- tetragonal Ru-Fe-Co-Ni compound Ru₂Fe₄CoNi₅ in I4mm: PET-OMat-S (machine-learned potential) K0 192 GPa
- orthorhombic CsRbSr₂Cl₆ (cesium rubidium strontium chloride) in Amm2: PET-MAD-S 1.6 (machine-learned potential) K0 19 GPa
- CsRbSnCl6 in F-43m: r²SCAN K0 13 GPa
- rhombohedral In₇As₂Sb₅ in R3m: PET-OMat-S (machine-learned potential) K0 39 GPa
- monoclinic ZnCdSn₂O₆ (zinc cadmium tin oxide) in Cm: MACE-MPA-0 (machine-learned potential) K0 100 GPa
- cubic Co-Cu-Al compound CoCuAl in F-43m: SevenNet-l3i5 (machine-learned potential) K0 137 GPa
- rock-salt aluminium arsenide in Fm-3m: r²SCAN K0 91 GPa; vs experiment: AlAs (zincblende, F-43m): bulk modulus 74 GPa
- GaAl3Sb2As2 in Pm: PET-MAD-S 1.6 (machine-learned potential) K0 59 GPa
- cubic perovskite potassium bismuthate in Pm-3m: PBE+D3(BJ) K0 84 GPa
- Lu2AlGaO6 in R3: PBE K0 143 GPa
- monoclinic Ti-Nb-Co-Al compound TiNb₂Co₄Al₅ in Pm: SevenNet-0 (machine-learned potential) K0 152 GPa
- rhombohedral Zn₂PBr in R3m: PET-OMAD-S+D3(BJ) (machine-learned potential) K0 44 GPa
- orthorhombic LiCuHgI₄ (lithium copper mercury iodide) in P222: PBE K0 13 GPa
- monoclinic ordered In₀.₆Ga₀.₄As in Cm: PET-OMAD-S (machine-learned potential) K0 56 GPa
- CoNiGeSi in P21/m: MACE-MPA-0 (machine-learned potential) K0 155 GPa
- orthorhombic ordered TaAs₀.₅P₀.₅ in Imm2: PET-OMAD-S (machine-learned potential) K0 191 GPa
- orthorhombic Hg₂Zn₃S₄Se in Imm2: PET-OMAD-S (machine-learned potential) K0 66 GPa
- tetragonal strontium titanium trioxide (SrTiO₃) in P4/mbm: rigid-ion Morse (force field) K0 169 GPa; vs experiment: SrTiO3 (perovskite, cubic, Pm-3m): bulk modulus 172.03 GPa (298 K, isothermal, from single-crystal elastic constants, ultrasonic pulse)
- tetragonal SiGe₂C₅ in I-42m: PBEsol K0 235 GPa
- Cs3KF4 in Pm-3m: PET-MAD-S 1.6 (machine-learned potential) K0 26 GPa
- orthorhombic MgTiB₄ (magnesium titanium boride) in Immm: PET-MAD-S 1.6 (machine-learned potential) K0 151 GPa
- monoclinic HfPtSSe₃ in Cm: PBE+D3(BJ) K0 44 GPa
- hexagonal ordered Ta₀.₅Nb₀.₅C in P-6m2: PBEsol K0 299 GPa
- trigonal InGa₂B₃N₃P₃ in P31m: r²SCAN K0 160 GPa